With PET-MAD-S 1.6 (machine-learned potential), we obtain for tetragonal KNa₃Ga₆ (space group I4mm, #107) (biaxially strained by +1.5% in the (001) plane) an atomic volume of 24.7 Å³/atom.